We ran r²SCAN+rVV10 on ordered Zr$_{0.75}$Ti$_{0.25}$Bi (Pmmn, #59) and found that its magnitude of the Ti spin magnetic moment with spin-orbit coupling is 0.91 μB.

When AuLa$_2$Ge$_2$ (C2/m, #12) is calculated with DFT (r2SCAN), the density of electronic states at ε$_F$ is 0.35 per eV per atom.

When La2Pd3AgSi4 (P-4m2) is calculated with DFT (r2SCAN), the absorptive part of the interband relative permittivity at 3 eV is 8.7 and the absorptive part of the interband relative permittivity at 5 eV is 7.1.

We ran DFT (r2SCAN) on ScMg2Pt9 (P4/mmm) and found that its magnitude of C$_Q$(Mg) is 0.271 MHz and its highest pure quadrupole resonance frequency of magnesium is 0.081 MHz.

We ran DFT (r2SCAN) on Nb12MoIn3 (Pmmm) and found that its 4d-projected electron count per Nb site in the occupied bands is 4.2, its occupied Nb 4d band center relative to the Fermi level is -1.79 eV, its 4d-projected electron count per Mo site in the occupied bands is 5.2, its occupied Mo 4d band center relative to the Fermi level is -1.95 eV, its 5s-projected electron count per In site in the occupied bands is 1.0 and its occupied In 5s band center relative to the Fermi level is -6.49 eV.

When Mg$_5$Sc$_7$ (Cm, #8) is calculated with DFT (r2SCAN), the shear modulus of elasticity is 25.8 GPa, the modulus of elasticity in tension is 65.8 GPa, the ν is 0.27, the ρ is 2.51 g/cm^3, the bulk modulus is 48.6 GPa and the universal anisotropic index is 0.60.

We ran DFT (r2SCAN) on Mo$_5$V$_2$Ti$_2$ (P1, #1) and found that its mean Bader effective charge Q$_B$ of Ti is 1.10 e, its mean Bader effective charge Q$_B$ of V is 0.48 e and its mean Bader effective charge Q$_B$ of Mo is -0.63 e.

When Zn2In3Ga7 (P2/m) is calculated with DFT (r2SCAN), the real part of the dielectric function at 633 nm is -37 and the ε″(633 nm) is 27.

When PaSbH$_2$ (R$\bar{3}$m, #166) is calculated with r²SCAN shifted to the HSE06 gap, the long-wavelength index of refraction is 5.46, the optical permittivity ε$_{opt}$ is 29.8, the refractive index n (λ = 589 nm) is 3.56, the long-wavelength birefringence is 1.297, the optical anisotropy Δn (589 nm) is 0.421 and the threshold energy for direct absorption of 1 per micrometer is 0.56 eV.

We ran DFT (r2SCAN) on orthorhombic TiGd$_2$O$_5$ and found that its principal EFG component V$_{zz}$ at the Ti site is -4.63 ×10²¹ V/m², its EFG asymmetry (Ti) is 0.01, its magnitude of C$_Q$(Ti) is 27.7 MHz and its highest pure quadrupole resonance frequency of titanium is 5.93 MHz.

When HgAgCl (Pmn2$_1$, #31) is calculated with r²SCAN+rVV10, the hole effective mass along a is 0.16 mₑ, the effective hole mass along the crystallographic c axis is 0.22 mₑ and the hole mass along the b-axis is 0.70 mₑ.

We ran DFT (r2SCAN) on InTlLi$_2$F$_6$ (R$\bar{3}$, #148) and found that its ΔE$_f$ is -2.7 eV/atom.

When Ta2CoNi6 (C2/m) is calculated with DFT (r2SCAN), the ΔE$_f$ is -0.2 eV/atom.

We ran DFT (r2SCAN) on CoSbAs (Pmn2$_1$, #31) and found that its total DOS at the Fermi energy calculated with SOC is 0.28 per eV per atom.

We ran DFT (r2SCAN) on Pt$_2$AsTe (P$\bar{6}$m2, #187) and found that its L* value is 86, its CIE 1976 a* coordinate is -2, its color parameter b* is 1 and its chroma C* is 2.

When IrNi (C2/m, #12) is calculated with DFT (r2SCAN), the 44 component of the elastic stiffness tensor in Voigt notation is 181 GPa, the 55 component of the elastic stiffness tensor in Voigt notation is 118 GPa, the 66 component of the elastic stiffness tensor in Voigt notation is 130 GPa, the 15 component of the elastic stiffness tensor in Voigt notation is 9.6 GPa, the 25 component of the elastic stiffness tensor in Voigt notation is 19.7 GPa and the 35 component of the elastic stiffness tensor in Voigt notation is -65.0 GPa.

We ran r²SCAN+rVV10 on CsRbCdBr4 (P21/m) and found that its NN Cd–Br separation is 2.56 Å, its NN Rb–Br separation is 3.46 Å and its NN Cs–Br separation is 3.55 Å.

When Ni3Sn-type LaAl3 (P63/mmc) is calculated with DFT (r2SCAN), the V/N is 22 Å³ per atom.

When Cd$_2$TlNaCl$_6$ (C2/c, #15) is calculated with r²SCAN+rVV10, the occupied Cl 3p band center relative to the valence band maximum is -1.49 eV.

We ran DFT (r2SCAN) on Mg3Ru2PtSn3 (P-62m) and found that its partial DOS of Ru 4d states at E$_F$ per eV and Ru atom is 0.83, its partial DOS of Pt 5d states at E$_F$ per eV and Pt atom is 0.13, its partial DOS of Sn 5s states at E$_F$ per eV and Sn atom is 0.047 and its partial DOS of Sn 5p states at E$_F$ per eV and Sn atom is 0.39.

When Pu$_4$RbO$_{12}$ (C2/m, #12) is calculated with DFT (r2SCAN), the electron effective mass at 15° from the a axis is 1.4 mₑ, the effective mass of electrons at an angle of 15° to the normal of the ab plane is 2.9 mₑ and the electron effective mass along [010] is 4.5 mₑ.

We ran r²SCAN+rVV10 on PuCeKS$_4$ (Imma, #74) and found that its magnitude of the Ce spin magnetic moment with spin-orbit coupling is 0.66 μB, its magnitude of the Pu spin magnetic moment with spin-orbit coupling is 4.12 μB and its net μ$_{spin}$ (SOC) is 4.84 μB per formula unit.

When Cs2HgPo (Fm-3m) is calculated with DFT (r2SCAN), the non-SOC r2SCAN band gap is 1.94 eV.

We ran DFT (r2SCAN) on CuMg$_3$Y$_4$ (P4/mmm, #123) and found that its resistivity × MFP, worst axis is 21.8 ×10⁻¹⁶ Ω m².